TMS-capped α-cristobalite SiO2(101) (2.4 OTMS/nm², 2.4 OH/nm²), etch step (*O)Si(CH3)3 + FNO(g) → (*O)SiF(CH3)2 + CH3(NO)(g) (FNO replacing CH3), 1.63 nm² surface cell by ωB97M-V//r2SCAN+rVV10 (remark: not checked against measurements; a better way to the gas may need less; a structure isn't fully relaxed) → desorption energy of the gaseous product 0.38 eV